Simulation summary

| formula | system | theory | remark | result |
|---|---|---|---|---|
| bare TiN(100) | reaction Hf(NMe2)3* → Hf(NMe2)2* + NMe2* (further dissociation; following Hf(NMe2)4 → Hf(NMe2)3* + NMe2*; the grafted Hf is bonded to one N of the surface), 1.16 nm² cell | r²SCAN+rVV10 | its electronic state is in doubt | Hf-N distance at the transition state (a bond that the reaction breaks) 3.42 Å; lower bound on the transition state's imaginary frequency 206 cm-1 |
| W(110) (clean surface) | reaction Hf(NEtMe)4 → Hf(NEtMe)3* + NEtMe* (Hf(NEtMe)4 = tetrakis(ethylmethylamido)hafnium), 1.13 nm² of surface per supercell | r²SCAN+rVV10 | crowded by its periodic images | Hf-N distance at the transition state (a bond that the reaction breaks) 2.47 Å; lower bound on the transition state's imaginary frequency 73 cm-1 |
| AlN(0001) with three NH2 and one NH3 per four surface Al atoms | reaction N-H* + HfCl4 → N-HfCl3* + HCl, 1.00 nm² of surface per supercell | r²SCAN+rVV10 | the polar slab has an unscreened field | Hf-N distance at the transition state (a bond that the reaction forms) 2.30 Å; N-H distance at the transition state (a bond that the reaction breaks) 1.54 Å; Hf-Cl distance at the transition state (a bond that the reaction breaks) 3.63 Å; lower bound on the transition state's imaginary frequency 380 cm-1; zero-point correction to the transition-state energy (relative to the separated reactants) -0.09 eV |
| bare Mo(110) | reaction Hf(NMe2)4 → Hf(NMe2)3* + NMe2* (dissociative adsorption), 1.12 nm² cell | r²SCAN+rVV10 | the saddle covers only a later part of the step | Hf-N distance at the transition state (a bond that the reaction breaks) 2.88 Å; lower bound on the transition state's imaginary frequency 41 cm-1 |